{"compound": "tetragonal RuAl2", "space_group": "I4/mmm, #139", "method": "PBEsol", "E_f [eV per atom]": -0.66}
{"compound": "cubic ZnTe", "space_group": "F-43m, #216", "system": "substitutional molybdenum on the zinc site (MoZn), 1/16 substitution", "method": "PBEsol", "substitution energy [eV]": 3.70}
{"compound": "tetragonal Ti2Au", "space_group": "I4/mmm, #139", "system": "neutral titanium vacancy (VTi), simulation box of 27 atoms", "method": "PBEsol", "D(E) averaged from about 0.4 eV below to about 0.4 eV above EF [states/eV per atom]": 0.873}
{"compound": "monoclinic In5GaAs3Sb3", "space_group": "Cm, #8", "system": "neutral interstitial gallium (Ga_i), pure-element reservoirs, 36-atom supercell", "method": "LDA", "remark": "doubtful: it includes the strain energy of another functional's geometry", "defect formation enthalpy ΔHf [eV]": 0.71}
{"compound": "trigonal HfMoSi", "space_group": "P31m, #157", "system": "substitutional tungsten on the molybdenum site (WMo), 1/9 substitution", "method": "MS-PBEl", "D(E) averaged from about 0.4 eV below to about 0.4 eV above EF [states/eV per atom]": 0.838}
{"compound": "Ca2Pd3", "space_group": "Cmce", "method": "r²SCAN", "E_f [eV per atom]": -0.69}
{"compound": "orthorhombic YAlN2", "space_group": "Pna21, #33", "method": "r²SCAN+D3(BJ)", "electron effective mass m* [m_0]": 0.83}
{"compound": "trigonal InGaPSb", "space_group": "P3m1, #156", "system": "(11-20) surface, 6.3 Å slab", "method": "PET-MAD-S 1.6 (machine-learned potential)", "γ_surf [J/m^2]": 0.38}
{"compound": "cubic Ni2GeO4", "space_group": "Fd-3m, #227", "measured": "ordered moment = 2.2 μB (cubic, for Ni, 4.2 K)", "method": "LDA", "maximum local spin moment [Bohr magnetons]": 1.546}
{"compound": "tetragonal SrIr2Si2", "space_group": "I4/mmm, #139", "method": "BLYP", "remark": "doubtful: it includes the strain energy of another functional's geometry", "E_f [eV per atom]": -0.82}
{"compound": "cubic K2NaIrH6", "space_group": "Fm-3m, #225", "system": "substitutional titanium on the iridium site (TiIr), 1/4 substitution", "method": "PET-OMat-S+D3(BJ) (machine-learned potential)", "substitution energy [eV]": 1.95}
{"compound": "orthorhombic RbSr2BiO5", "space_group": "Immm, #71", "system": "(100) surface, 8.5 Å slab", "method": "PBEsol", "γ_surf [J/m^2]": 0.65}